Simulation summary

Q: What does ωB97X-D3(BJ) give for the transition state for the gas-phase protolysis reaction Ta(CH₃O)I₄ + CH₃OH → Ta(CH₃O)₂I₃ + HI (reaction path with spin multiplicity 1)?
A: The magnitude of the imaginary frequency is 648 cm-1 and the total Hirshfeld charge on the first reactant's atoms is 0.01 e.

Q: What does ωB97X-D3(BJ) give for the transition state of the gas-phase ligand exchange Ta(N(CH3)2)5 + SiH2Cl2 → Ta(N(CH3)2)4Cl + SiH2ClN(CH3)2 (singlet path, step 1 of 2)?
A: The magnitude of the imaginary frequency is 79 cm-1 and the total Hirshfeld charge on the first reactant's atoms is -0.02 e.

Task: estimate the ωB97X-D3(BJ) result for the Sn(CH₃)₄ + AlCl₃ → Sn(CH₃)₃Cl + Al(CH₃)Cl₂ ligand-exchange transition state in the gas phase (reaction path with spin multiplicity 1).
Answer: magnitude of the imaginary frequency 127 cm-1, Sn-Cl distance (additional bond between the two reactants) 3.27 Å, Sn-Cl Mayer bond order (additional bond between the two reactants) 0.12 and total Hirshfeld charge on the first reactant's atoms 0.25 e

Task: estimate the ωB97X-D3(BJ) result for the SnCl₂ + Al(C₂H₅)₃ → Sn(C₂H₅)Cl + Al(C₂H₅)₂Cl ligand-exchange transition state in the gas phase (singlet pathway, elementary step 2 of 2).
Answer: magnitude of the imaginary frequency 73 cm-1 and total Hirshfeld charge on the first reactant's atoms -0.07 e

Q: What does ωB97X-D3(BJ) give for the transition state of the gas-phase abstraction Sn(N(CH3)2)4 + CH3 → Sn(CH3NCH2)(N(CH3)2)3 + CH4 (doublet path)?
A: The magnitude of the imaginary frequency is 1440 cm-1, the total Hirshfeld charge on the first reactant's atoms is 0.06 e and the net spin population on the first reactant's atoms is 0.45.

Q: What does ωB97X-D3(BJ) give for the transition state for the gas-phase protolysis reaction SiClF(CH₃)₂ + HF → SiClF₂CH₃ + CH₄ (reaction path with spin multiplicity 1)?
A: The magnitude of the imaginary frequency is 935 cm-1, the Si-H distance (additional bond between the two reactants) is 1.80 Å, the Si-H Mayer bond order (additional bond between the two reactants) is 0.15 and the total Hirshfeld charge on the first reactant's atoms is 0.08 e.

Task: estimate the ωB97X-D3(BJ) result for the GaF₃ + SiH(CH₃)₃ → GaHF₂ + SiF(CH₃)₃ ligand-exchange transition state in the gas phase (reaction path with spin multiplicity 1).
Answer: magnitude of the imaginary frequency 214 cm-1, Ga-Si distance (additional bond between the two reactants) 2.85 Å, Ga-Si Mayer bond order (additional bond between the two reactants) 0.17 and total Hirshfeld charge on the first reactant's atoms -0.20 e

Task: estimate the ωB97X-D3(BJ) result for the transition state of the gas-phase ligand exchange SiHCl(CH3)2 + AlH3 → SiH2ClCH3 + AlH2(CH3) (singlet path).
Answer: magnitude of the imaginary frequency 179 cm-1, Si-Al distance (additional bond between the two reactants) 2.60 Å, Si-Al Mayer bond order (additional bond between the two reactants) 0.32 and total Hirshfeld charge on the first reactant's atoms 0.02 e